With r2SCAN+rVV10, we obtain for PtSSe on GaS with the S plane at the interface (S-Pt-Se upward), AbbA AcB stacking (stacking order: bottom → top, anions: uppercase, in-plane lattices: strained to match) (remark: not checked against measurements) an energy difference from the AbbA BaC stacking order of 75.07 meV per unit cell, a vertical separation between the closest atomic planes of neighboring layers of 3.754 Å and an electrostatic potential difference (vacuum above minus vacuum below) of 666.5 mV.